r²SCAN+rVV10 on rev-vdW-DF2 geometries gives an ordered monolayer of the thiol C6H5F9S (R-SH → RS* + ½ H2, R = 1H,1H,2H,2H-perfluorohexyl) on unmodified tungsten (110) (coverage 2.83 molecules nm⁻², 1 per surface cell) (remark: this kind of calculation missed its lab check; such changes were mostly too negative) a work function shift ΔΦ on coating of -0.34 eV.

optB88-vdW on rev-vdW-DF2 geometries predicts that an ordered monolayer of the phosphonic acid C2H7O3P (R-PO(OH)2 → RPO3H* + ½ H2, R = ethyl) on bare Cu(100) (5.26 molecules per nm², 2 per cell) (remark: this kind of calculation missed its lab check; such changes were mostly too negative; noisy by about 0.05 eV; a proton has passed between the heads, so the equation gives their average form) has a work function shift ΔΦ on coating of -0.85 eV.

optB88-vdW on rev-vdW-DF2 geometries predicts that an ordered monolayer of the carboxylic acid C13H26O2 (R-COOH → RCOO* + H*, R = dodecyl, H* on a surface anion) on clean monoclinic HfO2(001) (coverage 2.53 molecules nm⁻², 2 per surface cell) (remark: this kind of calculation missed its lab check; such changes were mostly too negative; includes a rearrangement of the surface) has a work function shift ΔΦ on coating (vacuum-level step, excluding band bending) of -1.75 eV.

BEEF-vdW on rev-vdW-DF2 geometries gives an ordered monolayer of the sulfonic acid C12H26O3S (R-SO3H → RSO3* + H*, R = dodecyl, H* on a surface anion) on clean α-Al2O3(0001) surface (coverage 2.56 molecules nm⁻², 1 per surface cell) (remark: this kind of calculation missed its lab check; such changes were mostly too negative) a work function shift ΔΦ on coating (vacuum-level step, excluding band bending) of -0.24 eV.